Simulation summary

Task: estimate the r2SCAN result for the Mössbauer hyperfine parameters of 193Ir in HfIr2Nb (space group P4/mmm).
Answer: Ir Mössbauer shift δ (w.r.t. Ir metal) 1.07 mm/s

Q: What does r2SCAN give for the Mössbauer hyperfine parameters of 193Ir in IrPd4Ti5 (space group P4/mmm)?
A: The Ir Mössbauer shift δ (w.r.t. Ir metal) is 1.48 mm/s.

Task: estimate the r2SCAN result for the Mössbauer hyperfine parameters of 193Ir in GaInIr (space group Pnma).
Answer: Ir Mössbauer shift δ (w.r.t. Ir metal) -0.15 mm/s

Q: What does r2SCAN give for the Mössbauer hyperfine parameters of 193Ir in Ga3IrMg (space group P2_1/m)?
A: The Ir Mössbauer shift δ (w.r.t. Ir metal) is 0.01 mm/s.

Q: What does r2SCAN give for the Mössbauer hyperfine parameters of 193Ir in AlIrRhTa (space group I-4m2)?
A: The Ir Mössbauer shift δ (w.r.t. Ir metal) is 0.59 mm/s.

Task: estimate the r2SCAN result for the Mössbauer hyperfine parameters of 193Ir in Au2Ba6IrPd (space group R3).
Answer: Ir Mössbauer shift δ (w.r.t. Ir metal) 3.02 mm/s

Q: What does r2SCAN give for the Mössbauer hyperfine parameters of 193Ir in In3Ir2Y3 (space group P-62m)?
A: The Ir Mössbauer shift δ (w.r.t. Ir metal) is 1.44 mm/s.

Task: estimate the r2SCAN result for the Mössbauer hyperfine parameters of 193Ir in InIrLi2 (space group F-43m).
Answer: Ir Mössbauer shift δ (w.r.t. Ir metal) 0.21 mm/s and Ir quadrupole splitting 0.00 mm/s